DFT results

According to r2SCAN+rVV10, a TiAl(110)/AgInTe₂(001) stack (remark: this method failed a lab check: work of separation) has a work per unit area to separate the interface into two free surfaces of 1.82 J/m2. According to r2SCAN+rVV10, a Te(101̄0)/ZnIn₂Se₄(001) stack has a work per unit area to separate the interface into two free surfaces of 0.50 J/m2, a closest atomic contact across the interface of 2.85 Å and an interface dipole barrier of -0.40 eV. According to r2SCAN+rVV10, a SiGe(110)/InGaP₂(112) [zincblende (110)] stack, lattice match 2 has a reversible work per unit area to separate the interface into two free surfaces of 2.39 J/m2, a minimum atom–atom separation across the interface of 2.28 Å and an interface dipole potential step of 0.23 eV. According to r2SCAN+rVV10, a cubic NbN(100)/MgTe(101̄0) stack (remark: this method failed a lab check: work of separation) has a work per unit area to separate the interface into two free surfaces of 0.78 J/m2. At the r2SCAN+rVV10 level, Cmcm HfSi2(021) on P-1 In4Sn3O12(001) (remark: this method failed a lab check: work of separation) shows a work per unit area to separate the interface into two free surfaces of 2.12 J/m2. According to r2SCAN+rVV10, a Ni₂Si(101)/LaGa₂(0001) stack has a work per unit area to separate the interface into two free surfaces of 3.00 J/m2, a closest atomic contact across the interface of 2.58 Å and a work function difference (film minus the substrate) of 1.56 eV. According to r2SCAN+rVV10, Fm-3m Mg2Si(111) on Fm-3m CaF2(111) has a work per unit area to separate the interface into two free surfaces of 0.46 J/m2, a closest atomic contact across the interface of 2.05 Å and an interface dipole barrier of 1.15 eV. At the r2SCAN+rVV10 level, Fd-3m Si(110) on Pnma GdGaO3(001) shows a work per unit area to separate the interface into two free surfaces of 2.12 J/m2, a closest atomic contact across the interface of 1.65 Å and an interface dipole barrier of 0.61 eV.